Formula & Space group & System & Theory & Result \\
\hline
Ruddlesden-Popper PbBa2O4 & - & shear strain of +3.6% between the [001] and [110] directions & PET-OMAD-S (machine-learned potential) & strain energy 2.641 meV atom⁻¹; tangential stress 1.359 GPa \\
SnSi3 & Pmn21, orthorhombic & shear strain of +3.6% between the [010] and [100] directions & PBEsol & strain energy 3.261 meV atom⁻¹; tangential stress 1.251 GPa \\
Cd2PCl & R3m & +0.8% biaxial strain in the (0001) plane & PBEsol & strain energy 0.902 meV atom⁻¹; average in-plane stress (tensile positive) 0.831 GPa \\
CaCu5-type Ni5Th & - & (0001)-plane biaxial strain: +1.5% & MACE-MPA-0 (machine-learned potential) & strain energy 5.409 meV atom⁻¹; average in-plane stress (tensile positive) 4.021 GPa \\
GaAl3S6 & R3, rhombohedral & [0001] axis strained uniaxially by +2.25% & PBEsol & strain energy 3.878 meV atom⁻¹; uniaxial tensile stress (negative in compression) 3.388 GPa \\
Ga3In2P2As3 & Imm2, orthorhombic & ε = -4.5% along [001], all other strain components zero & CHGNet 0.3.0 (machine-learned potential) & strain energy 9.860 meV atom⁻¹; uniaxial tensile stress (negative in compression) -2.900 GPa \\
Al2GaAs3 & I-4m2, tetragonal & (001)-plane biaxial strain: -2% & MACE-MPA-0 (machine-learned potential) & strain energy 5.573 meV atom⁻¹; average in-plane stress (tensile positive) -1.906 GPa \\
Al2Ga3As2Sb3 & Imm2, orthorhombic & shear strain of +5.4% between the [001] and [010] directions & PBEsol & strain energy 10.17 meV atom⁻¹; tangential stress 2.280 GPa \\
BiNb & I41md, tetragonal & (001)-plane biaxial strain: +0.8% & LDA & strain energy 1.922 meV atom⁻¹; average in-plane stress (tensile positive) 1.724 GPa \\
RuZrGe2Si2 & C2, monoclinic & ε = -3% along [010], all other strain components zero & MACE-MPA-0 (machine-learned potential) & strain energy 8.505 meV atom⁻¹; uniaxial tensile stress (negative in compression) -6.130 GPa \\
2H-ZnS & - & shear strain of +3.6% between the [11-20] and [1-100] directions & PET-OMat-S (machine-learned potential) & strain energy 2.769 meV atom⁻¹; tangential stress 1.208 GPa \\
21R-SiC & - & (10-10)-plane biaxial strain: +0.8% & PET-OMat-S (machine-learned potential) & strain energy 2.156 meV atom⁻¹; average in-plane stress (tensile positive) 4.080 GPa \\